Simulation summary

Compound  Space group  System  Functional  Remark  Result
amorphous Al2O3 with an amorphous HfO2 overlayer  -  O atom (bonded to 3 Al at 1.76 to 1.79 Å; 4.6 Å from the defect's centre; 3.4 Å into the amorphous Al2O3 from the interface) at an O vacancy (charge 0; 5.1 Å into the amorphous Al2O3 from the interface) in a stack  PBEsol ΔSCF on HSE06 geometries  atoms' shifts narrowly missed their lab check; one small model of the interface  ΔBE (O 1s, same atom, with defect minus without) -0.15 eV; O 1s chemical shift due to initial-state effects, relative to the same atom in the defect-free system -0.19 eV; final-state contribution to the O 1s core-level shift relative to the same atom without the defect 0.04 eV
amorphous SiO2 with an amorphous Hf0.5Zr0.5O2 overlayer  -  O atom (bonded to 3 Hf at 2.04 to 2.14 Å; 2.1 Å from the defect's centre; 4.3 Å into the amorphous Hf0.5Zr0.5O2 from the interface) at interstitial H (charge +2; spin moment 1 μB; 5.0 Å into the amorphous Hf0.5Zr0.5O2 from the interface) in a stack  HSE06 ΔSCF  atoms' shifts narrowly missed their lab check; one small model of the interface; the mean of any spin-split line  E_B − ⟨E_B⟩ for O 1s (average taken inside the amorphous Hf0.5Zr0.5O2 without the defect) 0.12 eV
fluorinated (-111) face of monoclinic-phase HfO2 carrying 18.3 fluorine atoms per square nanometer  -  O atom (bonded to O, and to Hf of the surface) of intact adsorbed O3, surface coverage 0.76 nm⁻²  HSE06 ΔSCF on r²SCAN+rVV10 geometries  not checked against measurements; the surface is metastable, as it has a lower form; less sure, as electrons probably drifted into a level that the hole pulls down  BE(O 1s) − BE(O 1s, O bonded to O in O3 gas) -0.91 eV
amorphous InGaZnO4 generated with a cooling rate of 3 K/ps  -  O atom (of a hydroxyl; neighbours Ga at 1.84 Å (which has 4 O), Zn at 2.02 Å (5 O); H at 0.983 Å; 0.98 Å from the defect) at interstitial H (charge +1; as a hydroxyl; nearest metals Ga at 2.4 Å, Zn at 2.5 Å, In at 2.9 Å, Zn at 3.0 Å and Ga at 3.3 Å)  r²SCAN ΔSCF  a learned potential made the glass; without the cell's charged background, about 0.2 eV higher per unit of positive charge  O 1s core-level binding energy shift relative to the O average in the defect-free film 1.78 eV
HfO2/SiO2 on Si(001)  -  O atom (bonded to 2 Si at 1.60 to 1.65 Å with an angle of 154°; 2.5 Å from the defect's centre; at the Si/SiO2 interface at the channel's upper face) at interstitial H (charge +1; 0.9 Å into the Si from the Si/SiO2 interface at the channel's upper face) in a stack  r²SCAN ΔSCF on HSE06 geometries  atoms' shifts narrowly missed their lab check; one small model of the interface  ΔBE (O 1s, same atom, with defect minus without) 0.89 eV
amorphous Al2O3 with 7.2 F atoms/nm²  -  O atom (bonded to H and O; donating an H bond to F) of intact adsorbed H2O2, surface coverage 0.90 nm⁻²  PBEsol ΔSCF on r²SCAN+rVV10 geometries  not checked against measurements; one small patch, and a learned potential made the glass; the surface is metastable, as it has a lower form; a bond of the surface opens; less sure, as electrons probably drifted into a level that the hole pulls down  O 1s BE shift (ref. O bound to H and O in H2O2 gas) 0.03 eV
amorphous Ga-Zn mixed oxide with a molar Ga-to-Zn ratio of 1:1  -  O atom (of a hydroxyl; neighbours Ga at 1.98 Å (which has 5 O), Zn at 2.08 Å (5 O), Zn at 2.25 Å (5 O); H at 0.983 Å; 0.98 Å from the defect) at interstitial H (charge +1; as a hydroxyl; nearest metals Zn at 2.5 Å, Ga at 2.5 Å, Zn at 2.5 Å, Zn at 2.6 Å and Ga at 2.8 Å)  LAK ΔSCF on r²SCAN geometries  a learned potential made the glass; includes a lasting rearrangement of the glass; without the cell's charged background, about 0.2 eV higher per unit of positive charge  O 1s core-level binding energy shift relative to the O average in the defect-free film 1.54 eV
amorphous In-Ga mixed oxide with a molar In-to-Ga ratio of 3:1  -  O atom (neighbours In at 2.09 Å (which has 5 O), In at 2.14 Å (6 O), In at 2.20 Å (6 O), In at 2.31 Å (6 O)), defect-free quenched configuration #8  LAK ΔSCF on r²SCAN geometries  not checked against measurements; a learned potential made the glass  O 1s core-level binding energy shift relative to the O average in the defect-free film 0.07 eV
a-In–Ga–Zn–O with cation ratio In:Ga:Zn = 1:2:1  -  O atom (of a hydroxyl; neighbours Ga at 1.93 Å (which has 5 O), Ga at 1.94 Å (4 O); H at 0.970 Å; 0.97 Å from the defect) at interstitial H (charge +1; as a hydroxyl; nearest metals Ga at 2.5 Å, Ga at 2.5 Å, Zn at 2.9 Å, In at 3.0 Å and In at 3.9 Å)  HSE06 ΔSCF on r²SCAN geometries  a learned potential made the glass; without the cell's charged background, about 0.2 eV higher per unit of positive charge  O 1s core-level binding energy shift relative to the O average in the defect-free film 2.16 eV
amorphous Al2O3 with an amorphous ZrO2 overlayer  -  O atom (bonded to 4 Zr at 2.07 to 2.78 Å; 3.1 Å from the defect's centre; 5.9 Å into the amorphous ZrO2 from the other interface) at an O vacancy (charge +2; 5.7 Å into the amorphous ZrO2 from the interface) in a stack  HSE06 ΔSCF  atoms' shifts narrowly missed their lab check; one small model of the interface; includes a wider rearrangement of the stack  ΔBE (O 1s, same atom, with defect minus without) 0.78 eV
Al2O3-covered Al0.25Ga0.75N(0001)  -  O atom (bonded to 3 Al at 1.74 to 1.85 Å; 2.9 Å from the defect's centre; 1.3 Å into the amorphous Al2O3 from the interface at the N face (000-1) of Al0.25Ga0.75N) at an N dangling bond (backed by two Ga and one Al) with S in place of the N (charge 0; 0.6 Å into the Al0.25Ga0.75N from the interface at the N face (000-1) of Al0.25Ga0.75N) in a stack  r²SCAN ΔSCF on HSE06 geometries  atoms' shifts narrowly missed their lab check; one small model of the interface; the glass has partly ordered  ΔBE (O 1s, same atom, with defect minus without) -0.20 eV
amorphous In-Zn mixed oxide with a molar In-to-Zn ratio of 1:5  -  O atom (neighbours Zn at 1.95 Å (which has 5 O), Zn at 1.99 Å (4 O), Zn at 2.02 Å (4 O), In at 2.08 Å (4 O); 2.54 Å from the defect) at interstitial H (charge -1; as H on metal; nearest metals Zn at 1.7 Å, In at 1.9 Å, In at 2.8 Å, Zn at 2.8 Å and Zn at 2.9 Å)  LAK ΔSCF on r²SCAN geometries  not checked against measurements; a learned potential made the glass; usually not the lowest form at this charge; without the cell's charged background, about 0.2 eV higher per unit of positive charge  O 1s core-level binding energy shift relative to the O average in the defect-free film -0.34 eV
amorphous SiO2 slab with 2.1 –OSiMe3/nm² and 2.1 OH/nm² on its surface  -  O atom (in C3H6O2; bonded to C, and to Si of the surface) of reacted EtCOOH (turned into C4H9O2 (with CH3 from the slab, on Si)), surface coverage 0.69 nm⁻²  HSE06 ΔSCF on r²SCAN+rVV10 geometries  not checked against measurements; one small patch, and a learned potential made the glass; the surface is metastable, as it has a lower form; other products may be lower  O 1s BE shift from gas-phase EtCO2H O bonded to C -1.53 eV
amorphous In-Ga-Zn oxide (In:Ga:Zn = 1:4:1)  -  O atom (neighbours Ga at 1.85 Å (which has 4 O), Ga at 1.88 Å (4 O), Ga at 1.89 Å (5 O); 3.83 Å from the defect) at an O vacancy (charge +2; the missing O was bonded to 1 In and 2 Ga; nearest metals Ga at 2.1 Å, In at 2.1 Å, Ga at 2.6 Å, Ga at 3.0 Å and In at 3.5 Å)  LAK ΔSCF on r²SCAN geometries  not checked against measurements; a learned potential made the glass; without the cell's charged background, about 0.2 eV higher per unit of positive charge  O 1s core-level binding energy shift relative to the O average in the defect-free film 0.66 eV
HfO2/SiO2 on Si0.75Ge0.25(001) strained to Si  -  O atom (bonded to 2 Si at 1.61 to 1.62 Å with an angle of 152°; 3.0 Å from the defect's centre; 2.4 Å into the amorphous SiO2 from the Si0.75Ge0.25/SiO2 interface at the channel's upper face) at a Si dangling bond (backed by one Ge, one O and one Si) with added S (charge -1; 0.2 Å into the Si0.75Ge0.25 from the Si0.75Ge0.25/SiO2 interface at the channel's upper face) in a stack  HSE06 ΔSCF  atoms' shifts narrowly missed their lab check; one small model of the interface; the alloy is an ordered stand-in  ΔBE (O 1s, same atom, with defect minus without) -0.48 eV
SiO2 on Si(001) under 1.5% biaxial compression  -  O atom (bonded to 2 Si at 1.60 to 1.64 Å with an angle of 142°; 2.7 Å from the defect's centre; 1.7 Å into the Si from the interface) at interstitial O (charge 0; 0.1 Å into the Si from the interface) in a stack  HSE06 ΔSCF  atoms' shifts narrowly missed their lab check; one small model of the interface  ΔBE (O 1s, same atom, with defect minus without) 0.30 eV
hexagonal La2O3  P-3m1, #164  substitutional Si impurity at the La site adjacent to interstitial H, charge -2, atom: O with 3 La at 2.28 to 2.33 Å, 3.5 Å from the defect  r²SCAN ΔSCF  such values missed their lab check  oxygen 1s core-electron binding energy minus its value at the same site in the defect-free lattice -0.61 eV; O 1s core-level shift with respect to the site-averaged pristine bulk value -0.48 eV; initial-state contribution to the O 1s core-level shift relative to the same site in the perfect crystal -0.52 eV; final-state contribution to the O 1s core-level shift relative to the same site in the perfect crystal -0.09 eV
a-Ga2O3  -  O atom (neighbours Ga at 1.86 Å (which has 4 O), Ga at 1.87 Å (4 O), Ga at 1.92 Å (4 O); 2.36 Å from the defect) at an O vacancy (charge 0; the missing O was bonded to 3 Ga; nearest metals Ga at 1.6 Å, Ga at 1.8 Å, Ga at 2.1 Å, Ga at 3.1 Å and Ga at 3.3 Å)  r²SCAN ΔSCF  not checked against measurements; a learned potential made the glass  O 1s core-level binding energy shift relative to the O average in the defect-free film 0.06 eV
amorphous In3GaZn2O8 with an amorphous HfO2 overlayer  -  O atom (bonded to 2 Zn at 1.99 to 2.04 Å, 1 Hf at 2.12 Å and 1 In at 2.22 Å; 2.8 Å from the defect's centre; 1.1 Å into the amorphous In3GaZn2O8 from the interface) at an O vacancy with added NH (charge 0; 0.1 Å into the amorphous In3GaZn2O8 from the interface) in a stack  HSE06 ΔSCF  atoms' shifts narrowly missed their lab check; one small model of the interface; a lower structure may be missing  E_B − ⟨E_B⟩ for O 1s (average taken inside the amorphous In3GaZn2O8 without the defect) -0.51 eV
(0001)-oriented wurtzite-phase ZnO, surface-hydroxylated to 5.6 bridging OH groups/nm²  -  O atom (in C10H14InO4; bonded to C and In; one of 4 alike) of the adsorbed product of the step O-H* + In(acac)3 → O-In(acac)2* + Hacac, surface coverage 0.92 nm⁻²  HSE06 ΔSCF on r²SCAN+rVV10 geometries  not checked against measurements; the slab has an unscreened polarization field; the product may have lower forms  core-level O 1s binding-energy shift (relative to O bonded to C and In in gaseous In(acac)3) -1.49 eV
amorphous In-Zn mixed oxide with a molar In-to-Zn ratio of 1:1  -  O atom (of a hydroxyl; neighbours Zn at 1.90 Å (which has 4 O), Zn at 2.03 Å (4 O), In at 2.35 Å (5 O); H at 1.002 Å; 1.0 Å from the defect) at interstitial H (charge +1; as a hydroxyl; nearest metals Zn at 2.5 Å, Zn at 2.5 Å, In at 2.7 Å, In at 3.0 Å and In at 3.0 Å)  r²SCAN ΔSCF  a learned potential made the glass; without the cell's charged background, about 0.2 eV higher per unit of positive charge  O 1s core-level binding energy shift relative to the O average in the defect-free film 1.81 eV
amorphous In-Ga mixed oxide with a molar In-to-Ga ratio of 2:1  -  O atom (neighbours In at 2.07 Å (which has 5 O), In at 2.07 Å (5 O), In at 2.09 Å (6 O)), defect-free quenched configuration #6  HSE06 ΔSCF on r²SCAN geometries  not checked against measurements; a learned potential made the glass  O 1s core-level binding energy shift relative to the O average in the defect-free film -0.43 eV
amorphous In-Zn mixed oxide with a molar In-to-Zn ratio of 1:2  -  O atom (neighbours Zn at 1.94 Å (which has 3 O), Zn at 2.03 Å (4 O), In at 2.19 Å (6 O), In at 2.28 Å (6 O); 2.77 Å from the defect) at an O vacancy holding one H (charge -1; as H on metal; the missing O was bonded to 4 Zn; nearest metals Zn at 1.8 Å, Zn at 1.8 Å, Zn at 2.0 Å, Zn at 2.1 Å and Zn at 2.9 Å)  r²SCAN ΔSCF  not checked against measurements; a learned potential made the glass; it may ionize in a larger cell; metals trap two of the electrons, and in HSE06 such forms are almost never as stable as charge +1; without the cell's charged background, about 0.2 eV higher per unit of positive charge  O 1s core-level binding energy shift relative to the O average in the defect-free film 0.23 eV
amorphous In-Ga mixed oxide with a molar In-to-Ga ratio of 1:5  -  O atom (neighbours Ga at 1.85 Å (which has 4 O), Ga at 1.91 Å (5 O), In at 2.10 Å (5 O); 3.71 Å from the defect) at an O vacancy holding one H (charge -1; as H on metal; the missing O was bonded to 1 In and 2 Ga; nearest metals Ga at 1.7 Å, In at 1.8 Å, Ga at 2.2 Å, Ga at 3.2 Å and Ga at 3.3 Å)  LAK ΔSCF on r²SCAN geometries  not checked against measurements; a learned potential made the glass; metals trap two of the electrons, and in HSE06 such forms are almost never as stable as charge +1; without the cell's charged background, about 0.2 eV higher per unit of positive charge  O 1s core-level binding energy shift relative to the O average in the defect-free film -0.20 eV